Crystal  Space group  Method  Result  experiment
orthorhombic AuCu$_2$Pt$_5$  #55  r2SCAN  states at the Fermi level per eV per atom of its element (Pt 5d) 1.05; states at the Fermi level per eV per atom of its element (Cu 3d) 0.28; states at the Fermi level per eV per atom of its element (Au 5d) 0.42  -
La2ZnPdO6  P21/c  r2SCAN  shear modulus 59.6 GPa; Young's modulus 159 GPa; Poisson ratio 0.33; density 7.27 g/cm³; hydrostatic bulk modulus 158 GPa; universal anisotropy index 0.25  -
orthorhombic RhTa$_2$V  #40  r2SCAN  mean interband ε2 from 800 to 2500 nm 62  -
Pb3CrO6  Cmc21  r2SCAN+rVV10  mean Bader basin volume (Pb) 22.6 Å³; mean Bader basin volume (Cr) 7.3 Å³; mean Bader basin volume (O) 15.6 Å³  -
tetragonal AsPt$_3$Y  #107  r2SCAN  interband ε2 (3 eV) 13; interband ε2 (5 eV) 7.5  -
tetragonal SbSn$_5$Te$_4$  #87  r2SCAN+rVV10  states at the Fermi level 0.36 per eV per atom  -
triclinic C$_{24}$H$_{20}$O$_{10}$S$_2$  #2  r2SCAN+rVV10  electrons per atom (filled shells, C 2p) 2.7; band centre from the valence band top (filled shells, C 2p) -4.95 eV; electrons per atom (filled shells, H 1s) 0.6; band centre from the valence band top (filled shells, H 1s) -5.84 eV; electrons per atom (filled shells, O 2p) 4.7; band centre from the valence band top (filled shells, O 2p) -3.69 eV  -
orthorhombic Pd$_2$Sc$_7$SeTe  #44  r2SCAN  nearest neighbours (Sc–Pd) 2.66 Å; nearest neighbours (Sc–Se) 2.83 Å; nearest neighbours (Sc–Te) 2.90 Å  -
orthorhombic CoGeU  #62  r2SCAN  bulk modulus 105 GPa  -
rhombohedral MnRh$_3$Zn$_3$  #166  r2SCAN  states at the Fermi level 0.35 per eV per atom  -
trigonal Cl$_6$CsMnNa  #149  HSE06  calculated band gap 2.40 eV  -
tetragonal Ca$_2$Cu$_6$P$_5$  #139  r2SCAN  unscreened plasma energy of free electrons 3.11 eV; least unscreened plasma energy over polarisations 2.38 eV; lowest plasmon 17.65 eV; sunlight absorbed by an opaque piece 58 %; daylight through a 10 nm film 33 %; width of hyperbolic range 0.00 eV  -
rhombohedral Li$_8$PuS$_6$  #148  HSE06  calculated least direct gap 2.20 eV  -
monoclinic BBiPd$_4$  #15  r2SCAN  interband ε2 (0.5 eV) 89; interband ε2 (0.75 eV) 58; interband ε2 (1 eV) 50; interband ε2 (1.25 eV) 32; interband ε2 (1.5 eV) 21; interband ε2 (2 eV) 17  -
monoclinic BrCl$_3$Re  #12  HSE06  calculated band gap 2.25 eV  -
La5PdGa2  Pbam  r2SCAN  states at the Fermi level per eV per atom of its element (La 5d) 1.06; states at the Fermi level per eV per atom of its element (La 4f) 0.12; states at the Fermi level per eV per atom of its element (Pd 4d) 0.19; states at the Fermi level per eV per atom of its element (Ga 4s) 0.027; states at the Fermi level per eV per atom of its element (Ga 4p) 0.66  -
cubic In$_7$Sr$_{11}$  #225  r2SCAN  mean Bader basin volume (Sr) 27.2 Å³; mean Bader basin volume (In) 58.2 Å³  -
hexagonal Fe$_6$Ge$_6$Mn  #191  r2SCAN  log moment slope with log volume 0.94; hydrostatic bulk modulus 124 GPa  -
Ba6PtAu  P-31c  r2SCAN  net spin moment (with spin-orbit coupling) 0.51 μB per formula unit  -
orthorhombic CaSn$_4$Te$_5$  #71  HSE06  calculated band gap 0.62 eV  -
Zr2Cu2Ga  Immm  r2SCAN  permittivity at 633 nm (ε1) -6.7; permittivity at 633 nm (ε2) 16  -
monoclinic Br$_3$ISc$_2$  #12  r2SCAN+rVV10  mean electron mass 3.10 m_e  -
IrPtGe2  Pmc21  r2SCAN  volume 15.9 Å³/atom  -
rhombohedral BiFO  #166  HSE06  calculated least direct gap 4.43 eV; calculated band gap with spin-orbit coupling 3.94 eV; calculated least direct gap with spin-orbit coupling 4.09 eV  BiFO (P4/nmm): band gap = 3.4 eV
orthorhombic Cu$_5$PdS$_4$  #59  r2SCAN  states at the Fermi level 0.48 per eV per atom  -
L10 AuPd  -  r2SCAN  reflectance (450 nm) 50 %; reflectance (550 nm) 57 %; reflectance (633 nm) 60 %; reflectance (650 nm) 61 %  -
rhombohedral Mn$_2$O$_{12}$P$_3$Sn  #167  r2SCAN+U  density 3.81 g/cm³  -
rhombohedral HgMgO$_2$  #166  r2SCAN  electron mass (in the ab plane) 0.37 m_e; electron mass (along c) 1.1 m_e  -
monoclinic Ca$_6$S$_5$Se  #12  HSE06  calculated least direct gap 3.95 eV; calculated band gap with spin-orbit coupling 3.25 eV  -
CuSnSbO6  P42nm  r2SCAN  distance to the next valence band of its spin 0.28 eV  -
triclinic C$_{13}$H$_{12}$N$_2$O  #2  r2SCAN+rVV10  mean Bader charge (C) 0.21 e; mean Bader charge (H) 0.10 e; mean Bader charge (O) -1.22 e; mean Bader charge (N) -1.32 e  -
C10H22Cl6Ga2Se2  P-1  r2SCAN+rVV10  mean Bader charge (Ga) 1.52 e; mean Bader charge (C) -0.06 e; mean Bader charge (H) 0.04 e; mean Bader charge (Se) 0.19 e; mean Bader charge (Cl) -0.61 e  -